With GGA-PBEsol, we obtain for Re2Pt2SnSb in R3m (on the lattice of Mn2Pt2SnSb) a ⟨d_NN⟩ of 2.598 Å and a mean distance between the rhenium site and the 4 closest atoms of 2.669 Å.
With GGA-PBE, we obtain for TiN in Fm-3m (on the lattice of TiC) a ⟨d_NN⟩ of 2.167 Å and a mean distance between the nitrogen site and the 6 closest atoms of 2.167 Å.
Calculations on rock-salt SnSe in Fm-3m ((001) in-plane biaxial strain of +1.6%, no out-of-plane cell relaxation) with GGA-PBEsol yield a ⟨d_NN⟩ of 2.969 Å, a shortest Sn nearest-neighbour distance of 2.969 Å and a maximum distance from Sn to its first-shell neighbors of 3.016 Å.
Calculations on HfZrO4 in P-4m2 (+1.2% shear strain between [001] and [110]) with GGA-PBEsol yield a ⟨d_NN⟩ of 2.066 Å, a shortest Hf nearest-neighbour distance of 2.060 Å and a maximum distance from Hf to its first-shell neighbors of 2.063 Å.
With GGA-PBEsol, we obtain for InGa2Al3As6 in Cm (cell parameters taken from InGa2Al3P6) a ⟨d_NN⟩ of 2.374 Å and a mean distance between the arsenic site and the 4 closest atoms of 2.395 Å.
Calculations on a two-dimensional structure of MgGe2O3 with LDA yield a ⟨d_NN⟩ of 1.960 Å, a thickness d from the bottommost to the topmost atom of 1.973 Å, a lattice constant a of 5.212 Å, a lattice parameter b of 15.54 Å and a mean distance between the germanium site and the 4 closest atoms of 2.061 Å.
With GGA-PBEsol, we obtain for FeSe2 in Pnnm (cell parameters taken from FeTe2) a ⟨d_NN⟩ of 2.504 Å and a mean distance between the selenium site and the 3 closest atoms of 2.536 Å.
With LDA, we obtain for Ge9Si in R3m (strained +1.5% in shear between [1-100] and [0001]) a ⟨d_NN⟩ of 2.418 Å, a shortest Ge nearest-neighbour distance of 2.386 Å and a maximum distance from Ge to its first-shell neighbors of 2.442 Å.
With GGA-PBE, we obtain for Mo2CoNiP2 in P-62m (strained +4.5% in shear between [0001] and [1-100]) a ⟨d_NN⟩ of 2.279 Å, a shortest Co nearest-neighbour distance of 2.190 Å and a maximum distance from Co to its first-shell neighbors of 2.875 Å.
Calculations on InAlO3 in Pm-3m (cell parameters taken from LaAlO3) with GGA-PBEsol yield a ⟨d_NN⟩ of 2.042 Å and a mean distance between the indium site and the 12 closest atoms of 2.667 Å.
With GGA-PBE, we obtain for RhCuAl4 in I422 (+2% strain along the [110] axis, no transverse cell relaxation) a ⟨d_NN⟩ of 2.582 Å, a shortest Rh nearest-neighbour distance of 2.529 Å and a maximum distance from Rh to its first-shell neighbors of 2.622 Å.
Calculations on zinc-blende GaN in F-43m (+2.25% uniaxial strain along [111], other dimensions held) with GGA-PBE yield a ⟨d_NN⟩ of 1.980 Å, a shortest Ga nearest-neighbour distance of 1.980 Å and a maximum distance from Ga to its first-shell neighbors of 2.000 Å.
Calculations on Ga3AlAs4 in Amm2 (strained +6.75% in shear between [100] and [010]) with GGA-PBEsol yield a ⟨d_NN⟩ of 2.462 Å, a shortest As nearest-neighbour distance of 2.458 Å and a maximum distance from As to its first-shell neighbors of 2.467 Å.
With GGA-PBEsol, we obtain for InGa3P4 in P-4m2 (cell parameters taken from InGa3As4) a ⟨d_NN⟩ of 2.481 Å and a mean distance between the phosphorus site and the 4 closest atoms of 2.500 Å.
With GGA-PBEsol, we obtain for a two-dimensional structure of C (uniaxial strain ε_yy = +1%, y in-plane and ⊥ shortest lattice vector) (remark: doubtful: the k-mesh, or the interpolation on it, may be too coarse) a ⟨d_NN⟩ of 1.422 Å, a shortest C nearest-neighbour distance of 1.422 Å, a maximum distance from C to its first-shell neighbors of 1.434 Å and an in-plane transverse strain of -0.245 %.
Calculations on wolframite InNbO4 (strained +5.4% in shear between [001] and [010]) with GGA-PBE yield a ⟨d_NN⟩ of 1.964 Å, a shortest O nearest-neighbour distance of 1.893 Å and a maximum distance from O to its first-shell neighbors of 2.226 Å.